DFT results

Crystal  Space group  System  Functional  Result
F1 Li1 Pb1 Te1  P4/nmm, #129  -  SevenNet-l3i5 (machine-learned potential)  lowest optical phonon at the zone centre (negative if imaginary) -30.04 cm⁻¹
Cu4In4Se7S  Imm2  -3.6% uniaxial strain along [010]  PET-OMAD-S (machine-learned potential)  volume 23.4 Å³ per atom
I2 Sr2 Te1  R3̄m, #166  -  rVV10  energy of formation -1.94 eV per atom
Au2 C1 Zr2  R3̄m, #166  -  HSE  lowest optical phonon at the zone centre (negative if imaginary) 63.94 cm⁻¹
O6 Ru1 Ti2  P312, #149  -  SevenNet-l3i5 (machine-learned potential)  energy of formation -2.24 eV per atom
Al4 Cd1 P4 Se1  R3m, #160  -  PET-OMat-S (machine-learned potential)  elastic constant C11 124.9 GPa; elastic constant C12 51.14 GPa; elastic constant C13 41.31 GPa; elastic constant C33 143.3 GPa; elastic constant C44 -10.68 GPa
O1 Sc1 Si1  R3̄m, #166  constrained to the YSiO lattice  r²SCAN  median energy of the optical transitions 3.245 eV
N4 Sc2 Ti3  P3̄m1, #164  biaxially strained by +2% in the (0001) plane  SCAN  density of states within about 0.2 eV of the Fermi level 0.418 states/eV per atom